Simulation summary

transition-state theory on optB88-vdW//r2SCAN+rVV10 (no better than guessing on published processes) predicts that the initial uptake of HfCl4 after the inhibitor trimethoxy(phenyl)silane (100 Pa; a full layer wherever it stays) on uncovered W(110) vs. NH2/NH-terminated amorphous Si3N4 (4.3 and 4.3 per nm² respectively) (precursor at 10 Pa) (remark: r2SCAN+rVV10 missed its lab check on sticking probabilities; first steps on ideal surfaces, not a film's selectivity; one patch of a glass that a learned potential made; the slab has a lower form; this approach missed its lab check on selectivity; uptake on Si3N4 may be too high; uptake on W(110) may be too high) has a log10[uptake rate on W(110) / uptake rate on Si3N4] at 150 °C of 0.0, a log10[uptake rate on W(110) / uptake rate on Si3N4] at 250 °C of 0.0 and a log10[uptake rate on W(110) / uptake rate on Si3N4] at 350 °C of -0.5.